{"formula": "a-InGaZnO4", "case": "Zn atom (bonded to 4 O; 2.57 Å from the defect) at an O vacancy holding one H (charge +1; as H on metal; the missing O was bonded to 2 Ga and 2 Zn; nearest metals Zn at 1.7 Å, Ga at 1.7 Å, Ga at 2.3 Å, Zn at 2.6 Å and Zn at 3.6 Å)", "xc": "HSE06 on r2SCAN geometries", "remark": "such values missed their lab check; a learned potential made the glass", "quadrupole coupling C_Q of ⁶⁷Zn [MHz]": -17.7}